Calculated properties

1. CaHfO3 (Cmcm): r²SCAN volume per atom 12.4 Å³/atom
2. SrNiF₆ (R3̄m), external pressure of 8 GPa: HSE (remark: without LO-TO splitting) highest Γ-point phonon frequency 682 1/cm